Calculated properties

Q: What does r2SCAN give for the Mg-Ga-Bi compound Mg5Ga2Bi [I4/mcm, No. 140]?
A: The electric field gradient (EFG) V_zz at bismuth nuclei is -2.66 ×10²¹ V/m², the η of the EFG at Bi is 0.00, the modulus of the bismuth nuclear quadrupole coupling e²Qq/h is 27.1 MHz and the Bi NQR frequency ν_NQR (highest line) is 4.52 MHz.

Q: What does r2SCAN give for iron gallium silicide (Fe6GaSi) [P4/mmm, No. 123]?
A: The formation energy per atom is -0.17 eV/atom.

Q: What does r2SCAN give for the Hf-Ni-Cu compound Hf3NiCu2 [Cmmm, No. 65]?
A: The nearest-neighbour bond length d(Hf–Ni) is 2.71 Å and the nearest-neighbour bond length d(Hf–Cu) is 2.73 Å.

Q: What does r2SCAN give for Ti2IrPdCu2Ga2 [P-4m2, No. 115]?
A: The reflectance dip wavelength is 470 nm and the reflectance R(λ_dip) is 41 %.

Task: estimate the r2SCAN shifted to the HSE06 gap result for barium aluminum titanium oxide (BaAl2Ti2O8) [P-3, No. 147].
Answer: n_o(589 nm) 1.72 and c-axis refractive index at 589 nm 1.75

Q: What does r2SCAN give for calcium ruthenium boride (Ca2Ru3B5) [C2, No. 5]?
A: The mean atomic volume is 13.8 Å^3/atom.

Task: estimate the r2SCAN result for CaNi4Sb12 [Im-3].
Answer: ε_2^inter(3 eV) 21 and ε_2^inter(5 eV) 6.4

Task: estimate the r2SCAN result for the Ni-Sn compound Ni7Sn3 [C2/m, No. 12].
Answer: stiffness matrix element C44 80.9 GPa, stiffness matrix element C55 44.1 GPa, stiffness matrix element C66 86.1 GPa, stiffness matrix element C15 3.6 GPa, stiffness matrix element C25 16.1 GPa and stiffness matrix element C35 -19.2 GPa

Task: estimate the r2SCAN+U result for manganese chromium oxide (Mn5Cr3O16) [Cm, No. 8].
Answer: shear modulus G 86.7 GPa, Young's modulus 217 GPa, Poisson's coefficient ν 0.25, mass per unit volume 4.65 g/cm3, bulk modulus under hydrostatic loading 144 GPa and universal elastic anisotropy index 0.17

Task: estimate the r2SCAN result for CaLaAl3O7 [Cmm2].
Answer: stiffness matrix element C11 215 GPa, stiffness matrix element C12 69.0 GPa, stiffness matrix element C13 63.9 GPa, stiffness matrix element C22 246 GPa, stiffness matrix element C23 78.9 GPa and stiffness matrix element C33 200 GPa

Q: What does r2SCAN give for Na2LaSbS4 [Imma]?
A: The number of electrons in occupied 3p states per S atom is 4.9 and the occupied S 3p band center relative to the valence band maximum is -2.14 eV.

Q: What does r2SCAN give for Sc2SbS [R-3m, No. 166]?
A: The average Bader charge of Sc is 1.59 e, the average Bader charge of Sb is -1.56 e and the average Bader charge of S is -1.63 e.

Q: What does r2SCAN give for the Sc-Au-Ga compound ScAuGa2 [Cmcm, No. 63]?
A: The Fermi-level density of states g(E_F) in the presence of SOC is 0.40 per eV per atom.

Task: estimate the r2SCAN result for the La-Pt-In compound LaPtIn4 [Cmcm, No. 63].
Answer: Fermi-level density of states g(E_F) in the presence of SOC 0.32 per eV per atom

Task: estimate the r2SCAN+rVV10 result for Ba2SbSe3 [Immm, No. 71].
Answer: nearest-neighbour bond length d(Sb–Se) 2.68 Å and nearest-neighbour bond length d(Ba–Se) 3.23 Å

Q: What does r2SCAN give for double perovskite Sr2ScTaO6 [P21/c, No. 14]?
A: The electric field gradient (EFG) V_zz at strontium nuclei is -3.84 ×10²¹ V/m², the η of the EFG at Sr is 0.54, the modulus of the strontium nuclear quadrupole coupling e²Qq/h is 28.3 MHz, the Sr NQR frequency ν_NQR (highest line) is 4.61 MHz, the electric field gradient (EFG) V_zz at scandium nuclei is 0.33 ×10²¹ V/m² and the η of the EFG at Sc is 0.61.